Q: What does transition-state theory on optB88-vdW//r2SCAN+rVV10 give for the reaction [C5H7O2]* + Hf(MeCp)2Me(OMe) → Me* + [C5H7O2]Hf(MeCp)2(OMe)* (Hf(MeCp)2Me(OMe) = methoxo(methyl)bis(methylcyclopentadienyl)hafnium) at a full inhibitor layer of acetylacetone (enol) (bound by Hacac + OH* → C5H7O2* + H2O; 3.3 per nm²) on OH-terminated amorphous HfO2 (6.7 OH nm⁻²) (1.19 nm² surface unit cell, gas-phase pressure of 10 Pa) (remark: not checked against measurements; a product has no bond to the surface, and might desorb; an unconfirmed saddle; one patch of a glass that a learned potential made; the product can fall back, so it assumes a further step that takes 1 s; with estimated vibrations)?
A: The log10 of the site-normalized net reaction rate in s⁻¹ at 150 °C, with competing channels neglected is -18.2, the log10 of the site-normalized net reaction rate in s⁻¹ at 250 °C, with competing channels neglected is -15.8 and the log10 of the site-normalized net reaction rate in s⁻¹ at 350 °C, with competing channels neglected is -15.8.

Q: What does transition-state theory on HSE06-D3(BJ)//r2SCAN+rVV10 give for the reaction O-H* + Ge2H6 → O-GeH2(GeH3)* + H2 on dehydrated amorphous SiO2 with 1.4 free OH groups per nm² and strained, exposed Si atoms (1.45 nm² surface unit cell, gas-phase pressure of 10 Pa) (remark: r2SCAN+rVV10 missed its lab check on sticking probabilities; one patch of a glass that a learned potential made; the slab has a lower form; with estimated vibrations)?
A: The log10 of the site-normalized net reaction rate in s⁻¹ at 150 °C, with competing channels neglected is -17.5, the log10 of the site-normalized net reaction rate in s⁻¹ at 250 °C, with competing channels neglected is -14.3, the log10 of the site-normalized net reaction rate in s⁻¹ at 350 °C, with competing channels neglected is -12.2 and the log10 of the site-normalized net reaction rate in s⁻¹ at 450 °C, with competing channels neglected is -10.5.

Q: What does transition-state theory on ωB97M-V//r2SCAN+rVV10 give for the reaction N-H* + Hf(NO3)4 → N-Hf(NO3)3* + HNO3 on β-phase Si3N4(0001) covered by 6.0 OH and 6.0 NH per nm² (1.50 nm² surface unit cell, gas-phase pressure of 10 Pa) (remark: r2SCAN+rVV10 missed its lab check on sticking probabilities; includes a surface proton's move; other bonds change too; the slab has a lower form; with estimated vibrations)?
A: The log10 of the site-normalized net reaction rate in s⁻¹ at 150 °C, with competing channels neglected is -18.7, the log10 of the site-normalized net reaction rate in s⁻¹ at 250 °C, with competing channels neglected is -12.8, the log10 of the site-normalized net reaction rate in s⁻¹ at 350 °C, with competing channels neglected is -9.3 and the log10 of the site-normalized net reaction rate in s⁻¹ at 450 °C, with competing channels neglected is -8.3.

Task: estimate the transition-state theory on rev-vdW-DF2//r2SCAN+rVV10 result for the reaction Ru(tmm)(CO)3 → C7H5O3Ru* + H* (by C-H scission; Ru(tmm)(CO)3 = tricarbonyl(trimethylenemethane)ruthenium) at a full inhibitor layer of N,N-dimethylaniline (bound by PhNMe2 → C8H10N* + ½ H2; 1.9 per nm²) on bare Ru(0001) (1.57 nm² cell, gas at 10 Pa) (remark: not checked against measurements; assumes that the H is carried off; the inhibitors move aside, over an unknown barrier; with estimated vibrations).
Answer: log10 of the site-normalized net reaction rate in s⁻¹ at 150 °C, with competing channels neglected -15.8, log10 of the site-normalized net reaction rate in s⁻¹ at 250 °C, with competing channels neglected -13.0 and log10 of the site-normalized net reaction rate in s⁻¹ at 350 °C, with competing channels neglected -11.1